DFT results

At the r2SCAN meta-GGA level, orthorhombic YPtGe (space group Imm2, #44) shows a ρλ along the worst axis of 53.5 ×10⁻¹⁶ Ω m².
According to r2SCAN meta-GGA, orthorhombic AuZn$_3$ (space group Pmmn, #59) has a ρλ along the worst axis of 10.8 ×10⁻¹⁶ Ω m².
According to r2SCAN meta-GGA, orthorhombic IrAu$_2$Zn$_3$ (space group Cmmm, #65) has a ρλ along the worst axis of 16.1 ×10⁻¹⁶ Ω m².
At the r2SCAN meta-GGA level, orthorhombic LaYCo$_2$ (space group Pmc2$_1$, #26) shows a ρλ along the worst axis of 69.6 ×10⁻¹⁶ Ω m².